r2SCAN meta-GGA predicts that the Sr-In compound SrIn (Pm-3m) has a formation energy of -0.5 eV atom⁻¹. r²SCAN+rVV10 predicts that Ge4Te3Se (P2/c) has a formation energy of -0.1 eV atom⁻¹.